Calculated properties

compound  symmetry  method  remark  magnetic moment [μB per atom]
Na2In2Bi2Sb5As  Pmn21  DFT (r2SCAN)  -  0.00
LiBC  P63/mmc  DFT (r2SCAN)  -  0.00
Li3Mg3Pd3Si2P  Imm2  DFT (r2SCAN)  -  0.00
spinel CdAl2O4  -  DFT (r2SCAN)  -  0.00
Ta2Os3IrZn2  Pn-3m  DFT (r2SCAN)  -  0.00
LiCaYPd2  Pnma  DFT (PBEsol)  -  0.00
CsCrTiV2O8  Cm  r2SCAN+U  the magnetic order is undecided  0.38
Zn5GeAs2S4  P-4m2  DFT (r2SCAN)  -  0.00
GeRuTe  Pmn2_1  optB86b-vdW  -  0.00
GeF2  P2_12_12_1  r2SCAN+D4  -  0.00
Tl2Se  R-3m  r2SCAN+rVV10  -  0.00
CsRbCd2Br6  R32  r2SCAN+rVV10  -  0.00
La6Al6Sn36Sb11  P-3m1  DFT (r2SCAN)  -  0.00
double perovskite Ba2InTaO6  -  hybrid DFT (HSE06)  -  0.00
tetragonal PbTiO3  -  r2SCAN+U  -  0.00
GeSiO4  P3121  DFT (r2SCAN)  -  0.00
PdAuH  R3m  DFT (r2SCAN)  -  0.00
In2O3  C2/m  DFT (r2SCAN)  -  0.00
Sc2HfS4  C2/m  r2SCAN+rVV10  -  0.00
ZnIn3N4  P-43m  r2SCAN+rVV10  -  0.00
HfSn3O8  Cmmm  DFT (r2SCAN)  -  0.00
BaRe2O8  P31m  DFT (r2SCAN)  -  0.00
Ti2VMo2C4  P-3m1  DFT (PBEsol)  -  0.00
Cs3In2BiAs2  Cmce  r2SCAN+rVV10  -  0.00